{"formula": "In2GaSb3", "sg": "C2/c", "xc": "PET-MAD-S 1.6 (machine-learned potential)", "mean atomic volume [Å^3/atom]": 26.6}
{"formula": "CrSCl", "sg": "Pmmn", "xc": "LDA", "maximum local spin moment [Bohr magnetons]": 2.667, "E_MCA (positive: easy axis, negative: easy plane) [meV/atom]": -0.016, "MCA energy density (+ easy axis, − easy plane) [MJ/m³]": -0.136, "element-resolved orbital moment for the most magnetic element [Bohr magnetons]": -0.026}
{"formula": "orthorhombic Fe2Pd3Pt2Ni", "sg": "No. 25", "xc": "MACE-MPA-0 (machine-learned potential)", "mean atomic volume [Å^3/atom]": 14.2}
{"formula": "TlVF8", "sg": "Amm2", "xc": "GW (G₀W₀@r2SCAN)", "strong-absorption onset (α = 10 μm⁻¹) [eV]": 5.665, "R at 589 nm [%]": 6.747, "refractive index at 589 nm": 1.702, "absorption index k at 589 nm": 0.000, "refractive index at 193 nm": 2.415, "absorption index k at 193 nm": 0.768}
{"formula": "Zr3As4", "sg": "I-43d", "case": "-2.4% uniaxial strain along [001]", "xc": "SevenNet-0 (machine-learned potential)", "ΔE vs. the undeformed cell [meV/atom]": 3.204, "uniaxial stress (+ tensile, − compressive) [GPa]": -2.304}
{"formula": "rhombohedral CaBi2ZrO6", "sg": "No. 146", "xc": "SCAN", "theoretical smallest valence-to-conduction band gap at the same k-point [eV]": 3.632}
{"formula": "trigonal Ga8TeSe4S3", "sg": "No. 156", "xc": "PET-OMAD-S+D3(BJ) (machine-learned potential)", "heat of formation [eV atom⁻¹]": -0.54}
{"formula": "rhombohedral PbZnTe2", "sg": "No. 166", "case": "at 1.5 GPa", "xc": "r²SCAN", "mean atomic volume [Å^3/atom]": 28.0}
{"formula": "monoclinic SrCr2O5", "sg": "No. 11", "xc": "PBEsol", "mean atomic volume [Å^3/atom]": 12.6}
{"formula": "rhombohedral Ti2NbMo3", "sg": "No. 166", "xc": "r2SCAN+rVV10", "mean atomic volume [Å^3/atom]": 17.1}
{"formula": "tetragonal V5In4", "sg": "No. 139", "xc": "optB88-vdW", "remark": "doubtful: it includes the strain energy of another functional's geometry", "heat of formation [eV atom⁻¹]": 0.28}
{"formula": "Co4CuIn", "sg": "F-43m", "xc": "PBEsol", "near-Fermi-level density of states (DOS, window half-width ≈ 0.2 eV) [states/eV per atom]": 1.236, "spin polarization near EF [%]": -70.56, "maximum local spin moment [Bohr magnetons]": 1.628}
{"formula": "rhombohedral H4GeNCl3", "sg": "No. 146", "xc": "SevenNet-0+D3(BJ) (machine-learned potential)", "mean atomic volume [Å^3/atom]": 17.4}
{"formula": "Fe2Pd3Ni3", "sg": "Pmmm", "xc": "MACE-MPA-0 (machine-learned potential)", "min. optical phonon freq. at Γ (imag. as negative) [cm-1]": 111.2}
{"formula": "SiP2O6F2", "sg": "P-3", "case": "-0.75% biaxial strain in the (0001) plane", "xc": "HLE16", "remark": "doubtful", "harmonic mean of the directional hole effective masses [m0]": 3.427}
{"formula": "cubic TiIrCoCu", "sg": "No. 216", "case": "fixed TiIrCoAl cell", "xc": "WC", "near-Fermi-level density of states (DOS, window half-width ≈ 0.2 eV) [states/eV per atom]": 1.097, "mean magnitude of the group velocity on the Fermi surface [10⁵ m/s]": 2.019, "spin polarization near EF [%]": -59.27, "maximum local spin moment [Bohr magnetons]": 0.727}
{"formula": "monoclinic CH5NO2", "sg": "No. 7", "case": "at 1 GPa", "xc": "vdW-DF2", "theoretical energy band gap [eV]": 4.35}
{"formula": "tetragonal Hf2GeSiO8", "sg": "No. 82", "case": "+1% isotropic strain within the (001) plane", "xc": "r²SCAN", "effective mass of electrons [m0]": 1.42}
{"formula": "KIBr6", "sg": "P-1", "xc": "r²SCAN", "remark": "doubtful", "harmonic mean of the directional hole effective masses [m0]": 1.235}
{"formula": "hexagonal Co5Cu", "sg": "No. 187", "xc": "EAM (force field)", "min. optical phonon freq. at Γ (imag. as negative) [cm-1]": 66.24}
{"formula": "monoclinic Cu2Bi2O7", "sg": "No. 12", "xc": "r²SCAN", "average distance from the Cu site to its 6 nearest neighbors [angstrom]": 2.153}
{"formula": "rhombohedral Na2AgTlF6", "sg": "No. 146", "case": "-1% isotropic strain within the (11-20) plane", "xc": "HSE06", "remark": "doubtful", "harmonic mean of the directional hole effective masses [m0]": 5.662}
{"formula": "Cd2Zn2S3Se", "sg": "R3m", "xc": "PET-MAD-S 1.6+D3(BJ) (machine-learned potential)", "arithmetic mean of the Voigt and Reuss shear moduli [GPa]": 21.08, "Young's modulus (Voigt–Reuss–Hill average) [GPa]": 57.02, "elastic stiffness constant C11 [GPa]": 96.14, "elastic stiffness constant C12 [GPa]": 47.68, "elastic stiffness constant C13 [GPa]": 44.12, "elastic stiffness constant C33 [GPa]": 116.5}
{"formula": "trigonal PoBiBr", "sg": "No. 156", "xc": "HSE06+BSE", "50th-percentile optical transition energy [eV]": 3.016}